Calculated properties

Within RPBE ΔSCF on r2SCAN+rVV10 geometries, a surface Ti atom (bonded to 3 O, and to 3 O of the adsorbate; 0.9 Å above the adsorbate-free surface's top heavy atom) beside intact adsorbed O3 on TiN(111) with a mixed O/OH termination (O:OH = 2:1) filling all sites of the next N layer (adsorption density 1.08 nm⁻²) (remark: its lab check passed, but had no case like this; an idealized termination; at best metastable, as a reacted form is lower; a bond of the surface opens) is found to have a Ti 2p3/2 relative binding energy (substrate line set to zero) of 1.29 eV.
Within HSE06 ΔSCF on r2SCAN+rVV10 geometries, a Ti atom (in Cl3Ti; bonded to 3 Cl, and to 2 O of the surface) of the adsorbed product of the step O-H* + TiCl4 → O-TiCl3* + HCl on anatase TiO2(001) hydroxylated to 4.7 terminal OH groups/nm² (adsorption density 0.78 nm⁻²) (remark: its lab check passed, but had no case like this; the real surface's full reconstruction is left out; the product may have lower forms; less sure, as electrons probably drifted into a level that the hole pulls down; less sure for a transition metal in a compound) is found to have a Ti 2p3/2 relative binding energy (substrate line set to zero) of -0.32 eV.
A surface Ti atom (bonded to 7 Si, and to Cl of the adsorbate; 0.1 Å above the adsorbate-free surface's top heavy atom) beside reacted AlCl3 (inserted into a surface bond) on bare C54-TiSi2(001) (coverage 0.64 per nm²) was studied in RPBE ΔSCF on r2SCAN+rVV10 geometries (remark: its lab check passed, but had no case like this; the thin slab distorts; the surface is metastable, as it has a lower form; other products may be lower), where its Ti 2p3/2 relative binding energy (substrate line set to zero) equals 0.61 eV.
Within PBEsol ΔSCF on r2SCAN+rVV10 geometries, a Ti atom (in Cl3Ti; bonded to 3 Cl, and to 3 Si and 4 Ni of the surface) of reacted TiCl4 (split into Cl3Ti (on Ni and Si) and Cl (on Si)) on clean NiSi(010) (Pnma setting, b the shortest axis) (adsorption density 0.89 nm⁻²) (remark: not checked against measurements; the thin slab distorts; the surface is metastable, as it has a lower form; other products may be lower; less sure for a transition metal in a compound) is found to have a work-function-corrected Ti 2p3/2 binding energy shift vs. Ti with 4 bonded Cl neighbours in TiCl4 vapour (Φ of the adsorbate-free surface added) of -5.32 eV.